With B2GP-PLYP-D3(BJ)//ωB97X-D3(BJ), we obtain for the reaction GeOF(g) + e⁻ → GeF⁺(g) + O⁻(g) + e⁻ (remark: not checked against measurements) a thermochemical threshold at 0 K of 9.92 eV.

With B2GP-PLYP-D3(BJ)//ωB97X-D3(BJ), we obtain for e + ICN → I + CN+ + 2e (dissociative ionization, gas phase) (parent molecule: cyanogen iodide) (remark: this method's mean absolute error is over its lab check's limit) a thermochemical threshold at 0 K of 17.45 eV.

With CCSD(T)//ωB97X-D3(BJ), we obtain for the gas-phase dissociative electron attachment e⁻ + TiEtCl → TiCl + C2H5⁻ (remark: not checked against measurements) a thermochemical threshold at 0 K of 2.93 eV.

With CCSD(T)//ωB97X-D3(BJ), we obtain for the dissociative attachment process e + IrCl(CO)3 → Cl⁻ + Ir(CO)3 in the gas phase (remark: not checked against measurements) a thermochemical threshold at 0 K of 0.49 eV.

With PBE0-D3(BJ)//ωB97X-D3(BJ), we obtain for the gas-phase ion-pair formation e⁻ + MgCl(NHMe) → MgCl⁻ + NHMe⁺ (rearranged) + e⁻ (remark: not checked against measurements) a thermochemical threshold at 0 K of 7.49 eV.

Calculations on the gas-phase dissociative ionization e⁻ + Mo(CO)3(PF3) → Mo(CO)2(PF3)⁺ + CO + 2 e⁻ with r2SCAN-D4//ωB97X-D3(BJ) (remark: not checked against measurements) yield a thermochemical threshold at 0 K of 9.87 eV.

Calculations on the gas-phase dissociative ionization e⁻ + Ti(OEt)4 → Ti(OEt)3⁺ + OEt + 2 e⁻ with ωB97M-V//ωB97X-D3(BJ) (remark: not checked against measurements; a structure keeps a stray imaginary mode) yield a thermochemical threshold at 0 K of 10.44 eV.

Calculations on the NH2⁻ + ZrF2 fragmentation channel in DEA to gaseous ZrF2(NH2) with CCSD(T)//ωB97X-D3(BJ) (remark: not checked against measurements; a ground state's spin is unsure) yield a thermochemical threshold at 0 K of 3.93 eV.

With ωB97M-V//ωB97X-D3(BJ), we obtain for the EI fragmentation pathway GeF + e⁻ → Ge⁺ + F + 2e⁻ (gas phase) (remark: not checked against measurements) a thermochemical threshold at 0 K of 12.93 eV.

With PBE0-D3(BJ)//ωB97X-D3(BJ), we obtain for the gas-phase ion-pair formation e⁻ + SnF2Cl2 → SnF2Cl⁺ + Cl⁻ + e⁻ (remark: not checked against measurements) a thermochemical threshold at 0 K of 9.53 eV.

Calculations on the gas-phase ion-pair formation e⁻ + Rh(hfac) → Rh⁺ + hfac⁻ + e⁻ (hfac: hexafluoroacetylacetonato) with r2SCAN-D4//ωB97X-D3(BJ) (remark: not checked against measurements; a ground state's spin is unsure; an atom's spin-orbit lowering may be too small) yield a thermochemical threshold at 0 K of 7.46 eV.

Calculations on e + OsOCl → O + OsCl+ + 2e (dissociative ionization, gas phase) with CCSD(T)//ωB97X-D3(BJ) (remark: not checked against measurements; a large triples correction) yield a thermochemical threshold at 0 K of 14.71 eV.